Er in place of Al at the 180° domain wall on (10-10) in wurtzite AlN, the zigzag inversion boundary IDB*, charge 0, one defect per 93 Å² of wall / r2SCAN+rVV10 / distance from Er to its nearest bonded neighbour at the lowest-energy domain-wall site 2.13 Å / q_Bader(Er) at the most stable domain-wall site 1.90 e / d_min(Er) in the preferred domain 2.14 Å / net Bader charge of Er in the lower-energy domain 1.89 e